Computed values

* CaSeO4 in Cmce, at 600 K: r2SCAN meta-GGA phonon thermal conductivity in the a direction inside one 100 nm grain 1.9 W/m-K, intragranular κ_lat along the b axis (grain size 100 nm) 1.5 W/m-K, κL along c in a single 100 nm grain 2.0 W/m-K
* ordered ZnSn0.5Ge0.5As2 in I-4, #82: r2SCAN meta-GGA r.m.s. amplitude of thermal vibration of As along the c-axis at T = 298 K 0.092 Å, √⟨u_⊥c²⟩ of As at 298 K 0.092 Å
* SrAu2Al2 in P4/nmm: r2SCAN meta-GGA square root of the per-axis mean-square displacement (MSD) of Sr at 298 K 0.098 Å, square root of the per-axis mean-square displacement (MSD) of Au at 298 K 0.107 Å, square root of the per-axis mean-square displacement (MSD) of Al at 298 K 0.106 Å
* PdSe3Sn in C2/m, #12: r²SCAN+rVV10 (remark: without LO-TO splitting) maximum zone-center phonon frequency (no LO-TO splitting) 264 cm⁻¹
* VRhSn in F-43m: r2SCAN meta-GGA ωLO,max 270 cm⁻¹
* AgBa2CuF2S2 in P-4m2, #115: r2SCAN meta-GGA NLO coefficient d_powder 0.44 pm/V, maximum SHG coefficient d for parallel pump and harmonic polarizations 0.60 pm/V, Miller δ 0.008 pm/V
* HfTi2Ni4Sb4 in I-42m, electrons: HSE06+SOC S at carrier concentration 1e+18 cm⁻³ and T = 900 K -220 μV/K, S at carrier concentration 1e+19 cm⁻³ and T = 900 K -482 μV/K, S at carrier concentration 1e+20 cm⁻³ and T = 900 K -314 μV/K, S at carrier concentration 1e+21 cm⁻³ and T = 900 K -138 μV/K
* B2 GaRh, conduction electrons: r²SCAN+SOC (remark: The undoped crystal's own electrons and holes change the coefficient by 10 μV/K or more up to 10²¹ per cm³ at 300 K, up to 10²¹ at 600 K and up to 10²¹ at 900 K, and the second set's often at heavier doping and lower temperature too. Those values hang on the overlap, and on giving electrons and holes the same relaxation time. HSE06 gives these bands no gap) S at carrier concentration 1e+18 cm⁻³ and T = 600 K -9 μV/K, S at carrier concentration 1e+19 cm⁻³ and T = 600 K -9 μV/K, S at carrier concentration 1e+20 cm⁻³ and T = 600 K -9 μV/K, S at carrier concentration 1e+21 cm⁻³ and T = 600 K -10 μV/K
* HgO3V in P-1, #2: r²SCAN+rVV10 shortest V–O distance 1.60 Å, shortest Hg–O distance 2.12 Å
* MgZnNiF6 in P-31c, at 300 K: r²SCAN+U phonon thermal conductivity (κph) 6.6 W/m-K, isotope-pure lattice thermal conductivity (LTC) 6.7 W/m-K, phonon thermal conductivity for a grain size of 100 nm 4.7 W/m-K, lattice heat diffusivity 2.1 mm²/s, ρc_v 3.17 MJ/(m³ K), anharmonic linewidth/frequency (heat-capacity-weighted, %) 2.0
* K2O2 in Cmce, holes: r²SCAN+SOC (remark: The holes are so heavy that they may hop rather than move in bands, which the calculation assumes) S at carrier concentration 1e+18 cm⁻³ and T = 300 K 815 μV/K, S at carrier concentration 1e+19 cm⁻³ and T = 300 K 617 μV/K, S at carrier concentration 1e+20 cm⁻³ and T = 300 K 420 μV/K, S at carrier concentration 1e+21 cm⁻³ and T = 300 K 236 μV/K
* LiO9P3Pb in P-1, #2: r2SCAN meta-GGA ωLO,max 1329 cm⁻¹